MgHfZn$_{2}$ in Fm$\bar{3}$m by PBEsol => minimum optical phonon frequency ω$_{min}$ at the Γ point (imaginary modes negative) 144.5 cm⁻¹, electron-phonon coupling constant λ 0.187, mean free path of electrons at 300 K 15.80 nm
CuF$_{3}$ in P6$_{3}$22 by PBEsol+D3(BJ) => minimum optical phonon frequency ω$_{min}$ at the Γ point (imaginary modes negative) 162.9 cm⁻¹
Sr$_{6}$ZrO$_{8}$ in Fm$\bar{3}$m by PET-OMat-S+D3(BJ) (machine-learned potential) => minimum optical phonon frequency ω$_{min}$ at the Γ point (imaginary modes negative) 68.55 cm⁻¹, mean phonon thermal conductivity κ$_{ph}$ at a temperature of 300 K 5.100 W m⁻¹ K⁻¹, mean κ$_{lat}$ of the monoisotopic crystal at T = 300 K 5.115 W m⁻¹ K⁻¹
MnCo in Pmma by HSE06 => minimum optical phonon frequency ω$_{min}$ at the Γ point (imaginary modes negative) 161.5 cm⁻¹
Cd3ZnSe4 in Amm2, +2.4% shear strain between [010] and [100] by HSE06 => minimum optical phonon frequency ω$_{min}$ at the Γ point (imaginary modes negative) 37.43 cm⁻¹
LaAlPb in I4$_{1}$md by LDA => minimum optical phonon frequency ω$_{min}$ at the Γ point (imaginary modes negative) -90.68 cm⁻¹
Lu$_{8}$Si$_{5}$C in I$\bar{4}$, on the lattice of Sc8Si5C by PBEsol => minimum optical phonon frequency ω$_{min}$ at the Γ point (imaginary modes negative) 58.55 cm⁻¹
1T-VS2 in P-3m1, +3.38% shear strain between [11-20] and [0001] by r2SCAN+D3(BJ) => minimum optical phonon frequency ω$_{min}$ at the Γ point (imaginary modes negative) 136.8 cm⁻¹
Cd$_{3}$Zn$_{4}$Te$_{7}$ in R3m by r2SCAN => minimum optical phonon frequency ω$_{min}$ at the Γ point (imaginary modes negative) 18.59 cm⁻¹
NaPS2 in C2/c by N12 => minimum optical phonon frequency ω$_{min}$ at the Γ point (imaginary modes negative) -81.52 cm⁻¹, ε$_{∞}$ (isotropic average) 6.197, polarization-averaged long-wavelength refractive index 2.490
Li2PtSn in F-43m by PBEsol => minimum optical phonon frequency ω$_{min}$ at the Γ point (imaginary modes negative) 137.0 cm⁻¹, electron-phonon coupling constant λ 0.416, mean free path of electrons at 300 K 10.74 nm
PtSeTe in P-3m1 by rVV10 => minimum optical phonon frequency ω$_{min}$ at the Γ point (imaginary modes negative) 34.35 cm⁻¹
BaSrS$_{2}$O$_{8}$ in R$\bar{3}$, at 10 GPa by r2SCAN => minimum optical phonon frequency ω$_{min}$ at the Γ point (imaginary modes negative) -42.20 cm⁻¹
CaNi$_{2}$Si$_{2}$N in I4/mmm by MACE-MPA-0 (machine-learned potential) => minimum optical phonon frequency ω$_{min}$ at the Γ point (imaginary modes negative) 110.1 cm⁻¹
Cu$_{2}$ZnI$_{4}$ in I$\bar{4}$2m by r2SCAN+D3(BJ)-ATM => minimum optical phonon frequency ω$_{min}$ at the Γ point (imaginary modes negative) 52.15 cm⁻¹, ε$_{∞}$ (isotropic average) 5.108, polarization-averaged long-wavelength refractive index 2.260, n$_{e}$ − n$_{o}$ 0.013
Mg$_{2}$Hg$_{2}$S$_{3}$Se in R3m, on the lattice of Mg2Cd2S3Se by PBEsol => minimum optical phonon frequency ω$_{min}$ at the Γ point (imaginary modes negative) 18.75 cm⁻¹
Cs$_{2}$GeF$_{2}$Cl$_{4}$ in I4/mmm, at 4 GPa by r2SCAN => minimum optical phonon frequency ω$_{min}$ at the Γ point (imaginary modes negative) 16.82 cm⁻¹, ε$_{∞}$ (isotropic average) 2.811, polarization-averaged long-wavelength refractive index 1.677, n$_{e}$ − n$_{o}$ -0.070
Ra2ZnWO6 in Fm-3m by r2SCAN => minimum optical phonon frequency ω$_{min}$ at the Γ point (imaginary modes negative) 101.0 cm⁻¹
C54-TiSi$_{2}$, -1.2% biaxial strain in the (001) plane by MACE-MPA-0 (machine-learned potential) => minimum optical phonon frequency ω$_{min}$ at the Γ point (imaginary modes negative) 183.7 cm⁻¹
La$_{3}$Sb$_{2}$Te in P$\bar{3}$m1 by PET-OMat-S (machine-learned potential) => minimum optical phonon frequency ω$_{min}$ at the Γ point (imaginary modes negative) 65.09 cm⁻¹
ZnAgAsO$_{4}$ in Cmcm by PBEsol => minimum optical phonon frequency ω$_{min}$ at the Γ point (imaginary modes negative) 27.55 cm⁻¹
CaHOF in R3m, +1.6% biaxial strain in the (0001) plane by r2SCAN => minimum optical phonon frequency ω$_{min}$ at the Γ point (imaginary modes negative) 234.3 cm⁻¹, ε$_{∞}$ (isotropic average) 2.162, polarization-averaged long-wavelength refractive index 1.470
Ta$_{3}$Mo$_{3}$Pt$_{2}$ in R32 by SevenNet-l3i5 (machine-learned potential) => minimum optical phonon frequency ω$_{min}$ at the Γ point (imaginary modes negative) 75.54 cm⁻¹
Ba3ZnN2O in P4/mmm by HSE06 => minimum optical phonon frequency ω$_{min}$ at the Γ point (imaginary modes negative) 36.01 cm⁻¹